Computed values

Task: estimate the transition-state theory on rev-vdW-DF2//r2SCAN+rVV10 result for the reaction [C6H6N]* + HfCl4 → Cl* + [C6H6N]HfCl3 at a full inhibitor layer of aniline (bound by aniline + OH* → C6H6N* + H2O; 3.8 per nm²) on disordered RuO2 layer on Ru(0001), with 3.8 OH per nm² (a model of ruthenium's native oxide) (1.57 nm² cell, gas at 10 Pa) (remark: not checked against measurements; from a constrained structure, not a true saddle; its electronic state is in doubt; one patch of a glass that a learned potential made; the products lie above the transition state; with estimated vibrations).
Answer: log10 of the net turnover frequency in s⁻¹ at 150 °C, neglecting competing reactions -10.2, log10 of the net turnover frequency in s⁻¹ at 250 °C, neglecting competing reactions -8.6 and log10 of the net turnover frequency in s⁻¹ at 350 °C, neglecting competing reactions -7.5